When ScMgNiGa (F-43m) is calculated with r2SCAN, the L* is 68, the a* is 2, the color parameter b* is 2 and the metric chroma C*ab is 3.

When NdPd₂Si₂ (I4/mmm) is calculated with r2SCAN, the L* is 76, the a* is 1, the color parameter b* is 15 and the metric chroma C*ab is 15.

We ran r2SCAN on Pt2PdGe (Fmmm) and found that its L* is 82, its a* is 2, its color parameter b* is 2 and its metric chroma C*ab is 3.

We ran r2SCAN on Pd4Pt4Bi (I4/mmm) and found that its L* is 86, its a* is 1, its color parameter b* is 3 and its metric chroma C*ab is 3.

When Pt₃Cu₅ (C2/m) is calculated with r2SCAN, the L* is 82, the a* is 1, the color parameter b* is 4 and the metric chroma C*ab is 4.

We ran r2SCAN on Y2Ta2C3 (C2/m) and found that its L* is 71, its a* is -3, its color parameter b* is 7 and its metric chroma C*ab is 7.

We ran r2SCAN on Ba2CaAu4Sn3 (P-4m2) and found that its L* is 79, its a* is -1, its color parameter b* is 4 and its metric chroma C*ab is 4.

We ran r2SCAN on SrPtN (P4/mmm) and found that its L* is 74, its a* is -1, its color parameter b* is -1 and its metric chroma C*ab is 2.